DFT results

According to DFT-r2SCAN, SnZrGeSiO8 (P-1, No. 2) has a hole effective mass (harmonic mean over directions) of 1.708 m0.
At the DFT (LDA) level, WRbCs3SeO6 (P3, No. 143) shows a V/N of 23.3 A^3/atom.
According to DFT-PBEsol, a WGeSi(100) slab (I4mm, No. 107) (9.8 Å film) has a WF of 4.88 eV.
At the DFT-r2SCAN level, an Al2NP(11-20) slab (P3m1, No. 156) (3.5 Å film) shows an electron affinity (EA) of 2.89 eV.
According to DFT-PBE, the (0001) surface of α-Ga2O3 (R-3c) (6.7 Å film) has an E_vac − E_VBM of 7.29 eV.
According to PET-MAD-S 1.6 (machine-learned potential), Al2SbAs (P-4m2, No. 115) has a V/N of 26.1 A^3/atom.
According to DFT-PBEsol, Ga4Ti2Y (I4/mmm, No. 139) has a N(E) within ~0.4 eV of E_F of 0.807 states/eV per atom.
According to PET-OMAD-S (machine-learned potential), the (010) surface of BiSb3Se2Te4 (Cm) (6.3 Å film) has a surface energy per unit area of 0.41 J/m2.
According to DFT-r2SCAN, an yttrium niobate(001) slab (P2/c, No. 13) (10.5 Å film) has an electron affinity (EA) of 3.56 eV.
At the DFT-r2SCAN level, Ge substituting for Sb (site 2 of 2) in Ga3As2Sb (P3m1) (1 in 6) shows an a-axis lattice constant of 4.087 angstrom, a c-axis length of 20.22 angstrom, a doped-site bond distance d_avg, averaged over the 4 nearest neighbours of 2.413 angstrom and a ΔV/V (per-atom volumes) of -1.597 %.
At the DFT (LDA) level, MoWTe4 (Pmn21, No. 31) (remark: doubtful: it includes the strain energy of another functional's geometry) shows a formation energy from the elements of -0.19 eV atom⁻¹.
At the DFT (LDA) level, a hcp scandium(10-10) slab (8.6 Å film) (remark: doubtful: it includes the strain energy of another functional's geometry) shows a surface energy per unit area of 1.34 J/m2.